DFT results

r2SCAN0 gives TbPO4 (No. 141) an elastic stiffness constant C33 of 400 GPa, an elastic stiffness constant C44 of 78.4 GPa and an elastic stiffness constant C66 of 16.5 GPa.
r2SCAN+D4 predicts that akimotoite (MgSiO3) has an elastic stiffness constant C33 of 383 GPa, an elastic stiffness constant C44 of 112 GPa and an elastic stiffness constant C66 of 158 GPa. When it is measured, the C33 is 382 GPa (ilmenite, single crystal), the C44 is 106 GPa (ilmenite, single crystal) and the C66 is 152 GPa (ilmenite, single crystal).